DFT results

Compound & Symmetry & Method & Mean Sc Bader volume [Å^3] & Mean Pd Bader volume [Å^3] & Mean Pt Bader volume [Å^3] \\
\hline
Sc₄Pd₂Pt₃ & C2/m & r2SCAN & 10.2 & 20.8 & 24.5 \\